Simulation summary

Calculations on BaHfAu4Al4 (P4mm) with PET-OMat-S (machine-learned potential) yield a c44 of 22.21 GPa, a VRH Poisson's ratio of 0.381, a speed of sound (longitudinal, polycrystalline) of 3.345 km s⁻¹, a speed of sound (shear waves, polycrystal) of 1.467 km s⁻¹ and a Debye temperature ΘD from the average sound velocity of 179.8 K.
With PW91, we obtain for Ag9InAuBi (P3m1) (remark: doubtful: it includes the strain energy of another functional's geometry) a formation energy of 0.00 eV per atom.